the aqueous cleavage of the Si-Si bond of Si(OH)3-SiH3 (a cluster model of silicon) by water (helped by NH3), 3 further explicit waters, etchant at 1 mol/L, associative path by DLPNO-CCSD(T)/CBS//B3LYP-D4 plus ωB97M-V/SMD solvation (remark: this method missed its lab check; the change with temperature is unreliable) -> log10 of the pseudo-first-order Eyring rate constant per bond in s⁻¹ at 80 °C and 1 mol/L etchant 0.3
F⁻-induced Si–O bond scission in Si(CH3)2(OH)–OSiH3 (low-k SiCOH cluster model) in aqueous solution, 3 further explicit waters, etchant at 1 mol/L, associative path by r2SCAN-D4/SMD//B3LYP-D4 (remark: this method missed its lab check; the change with temperature is unreliable) -> log10 of the pseudo-first-order Eyring rate constant per bond in s⁻¹ at 80 °C and 1 mol/L etchant 0.3
H2O2-induced Si–C bond oxidation in aqueous medium for a cluster mimicking low-k SiOC:H (Si(OSiH3)3-CH3), 3 further explicit waters, etchant at 1 mol/L, multistep oxidation by r2SCAN-D4/SMD//B3LYP-D4 (remark: this method missed its lab check; the change with temperature is unreliable) -> log10 of the pseudo-first-order Eyring rate constant per bond in s⁻¹ at 80 °C and 1 mol/L etchant -7.0
aqueous cleavage of the Si-O bond of Si(OH)3-OH by HF with HCl, 3 further explicit waters, etchant at 1 mol/L, its parts already together, associative path by PBE0-D3(BJ)/SMD//B3LYP-D4 (remark: this method missed its lab check; the change with temperature is unreliable) -> log10 of the pseudo-first-order Eyring rate constant per bond in s⁻¹ at 80 °C and 1 mol/L preassociated etchant 2.5
Si-N bond breaking by H2O in the water-solvated Si(NH2)3-NHSi(CH3)3 cluster model of SiCN, 3 further explicit waters, in pure water, associative path by ωB97M-V/C-PCM//B3LYP-D4 (remark: this method missed its lab check; the change with temperature is unreliable; ωB97M-V's Si-N barriers are far below those from measured etch rates) -> per-bond log10 TST rate (rate in s⁻¹) in water alone at T = 80 °C -1.4, per-bond log10 TST rate (rate in s⁻¹) in water alone at T = 160 °C -0.4
aqueous cleavage of the Si-O bond of Si(OH)-O at a bridgehead of the cage Si(OSiH2O)3SiH (a cluster model of SiO2) by HF with H3O⁺, 3 further explicit waters, etchant at 1 mol/L, its parts already together, associative path by PBE0-D3(BJ)/SMD//B3LYP-D4 (remark: this method missed its lab check; the change with temperature is unreliable) -> log10 of the pseudo-first-order Eyring rate constant per bond in s⁻¹ at 80 °C and 1 mol/L preassociated etchant 0.0
Si–Si bond oxidation in Si(SiH3)2(OH)-SiH3 (Si cluster model) by aqueous HO2⁻, 2 further explicit waters, etchant at 1 mol/L, multistep oxidation by DLPNO-CCSD(T)/CBS//B3LYP-D4 plus ωB97M-V/SMD solvation (remark: this method missed its lab check; the change with temperature is unreliable) -> log10 of the pseudo-first-order Eyring rate constant per bond in s⁻¹ at 80 °C and 1 mol/L etchant 8.0
the aqueous cleavage of the Si-C bond of Si(CH2SiH3)2(OH)-CH2SiH3 (a cluster model of SiC or SiCO) by HF2⁻, 3 further explicit waters, etchant at 1 mol/L, associative path by ωB97M-V/C-PCM//B3LYP-D4 (remark: this method missed its lab check; the change with temperature is unreliable) -> log10 of the pseudo-first-order Eyring rate constant per bond in s⁻¹ at 80 °C and 1 mol/L etchant -10.6
the aqueous oxidation of the Si-Si bond of SiH2(SiH3)-SiH3 (a cluster model of silicon) by H2O2 with HCl, 3 further explicit waters, etchant at 1 mol/L, its parts already together, one-step oxidation by r2SCAN-D4/SMD//B3LYP-D4 (remark: this method missed its lab check; the change with temperature is unreliable) -> log10 of the pseudo-first-order Eyring rate constant per bond in s⁻¹ at 80 °C and 1 mol/L preassociated etchant -1.9
Ti silicate Si-O scission by F⁻(aq) (cluster model Si(OH)3-OTi(OH)3), 3 further explicit waters, etchant at 1 mol/L, associative path by r2SCAN-D4/SMD//B3LYP-D4 (remark: this method missed its lab check; the change with temperature is unreliable; the metal has fewer neighbors than in many solids, so may react far more easily than its film; the metal may hold too few waters; forms with a further bridge, which can be much lower, were left out) -> log10 of the pseudo-first-order Eyring rate constant per bond in s⁻¹ at 80 °C and 1 mol/L etchant 5.3
reaction of SiH3-NHSiH3 (H-rich nitride or polysilazane model cluster) with liquid water to break the Si–N bond with the aid of H3PO4, 3 further explicit waters, etchant at 1 mol/L, associative path by ωB97M-V/C-PCM//B3LYP-D4 (remark: this method missed its lab check; the change with temperature is unreliable; ωB97M-V's Si-N barriers are far below those from measured etch rates) -> log10 of the pseudo-first-order Eyring rate constant per bond in s⁻¹ at 80 °C and 1 mol/L etchant 3.1, log10 of the pseudo-first-order Eyring rate constant per bond in s⁻¹ at 160 °C and 1 mol/L etchant 3.2
the aqueous cleavage of the In-P bond of In(OH)2(H2O)-PH2 (a cluster model of InP) by HBr, 3 further explicit waters, etchant at 1 mol/L, its parts already together, a path on which the metal first binds the new group by r2SCAN-D4/SMD//B3LYP-D4 (remark: this method missed its lab check; the change with temperature is unreliable; a lower path may exist; the metal has fewer neighbors than in many solids, so may react far more easily than its film; the metal may hold too few waters; ωB97M-V's barriers on metals are below measured ones) -> log10 of the pseudo-first-order Eyring rate constant per bond in s⁻¹ at 80 °C and 1 mol/L preassociated etchant -4.4